r²SCAN+rVV10 gives trigonal BaPbCdBr$_{6}$ [P-31c] an avg. Bader charge (Ba) of 1.59 e, an avg. Bader charge (Pb) of 1.22 e, an avg. Bader charge (Cd) of 1.11 e and an avg. Bader charge (Br) of -0.65 e.
r²SCAN predicts that tetragonal Mn$_{2}$AlSi [I4/mmm] has an avg. Bader charge (Mn) of -0.06 e, an avg. Bader charge (Al) of 1.46 e and an avg. Bader charge (Si) of -1.34 e.
r²SCAN predicts that Na3Mg(CO3)2Cl [Fd-3] has an avg. Bader charge (Na) of 0.89 e, an avg. Bader charge (Mg) of 1.78 e, an avg. Bader charge (C) of 2.38 e, an avg. Bader charge (O) of -1.39 e and an avg. Bader charge (Cl) of -0.87 e.
r²SCAN+rVV10 gives MoTe2 [Cmce] an avg. Bader charge (Mo) of 0.68 e and an avg. Bader charge (Te) of -0.34 e.
r²SCAN predicts that Rh2DySi2 [I4/mmm] has an avg. Bader charge (Dy) of 1.68 e, an avg. Bader charge (Rh) of -1.07 e and an avg. Bader charge (Si) of 0.23 e.
r²SCAN predicts that breithauptite (NiSb) [P6$_{3}$/mmc] has an avg. Bader charge (Ni) of -0.20 e and an avg. Bader charge (Sb) of 0.20 e.
r²SCAN predicts that tetragonal Y$_{2}$Pd$_{5}$Ag [I4/mmm] has an avg. Bader charge (Y) of 1.73 e, an avg. Bader charge (Pd) of -0.63 e and an avg. Bader charge (Ag) of -0.31 e.
r²SCAN+U gives monoclinic ZnMnTa$_{2}$O$_{8}$ [C2] an avg. Bader charge (Zn) of 1.45 e, an avg. Bader charge (Mn) of 2.06 e, an avg. Bader charge (Ta) of 2.98 e and an avg. Bader charge (O) of -1.18 e.
r²SCAN predicts that hexagonal Ta$_{2}$Ni$_{3}$Ga [P6$_{3}$/mmc] has an avg. Bader charge (Ta) of 0.93 e, an avg. Bader charge (Ni) of -0.57 e and an avg. Bader charge (Ga) of -0.14 e.
r²SCAN predicts that hexagonal YAgSn [P6$_{3}$mc] has an avg. Bader charge (Y) of 1.66 e, an avg. Bader charge (Ag) of -0.80 e and an avg. Bader charge (Sn) of -0.85 e.
r²SCAN gives monoclinic Co$_{4}$RhS$_{8}$ [C2/m] an avg. Bader charge (Co) of 0.79 e, an avg. Bader charge (Rh) of 0.58 e and an avg. Bader charge (S) of -0.47 e.
r²SCAN+rVV10 predicts that C26H18Br2N2Ni [P-1] has an avg. Bader charge (N) of -1.57 e, an avg. Bader charge (H) of 0.06 e, an avg. Bader charge (Ni) of 0.74 e, an avg. Bader charge (C) of 0.08 e and an avg. Bader charge (Br) of -0.44 e.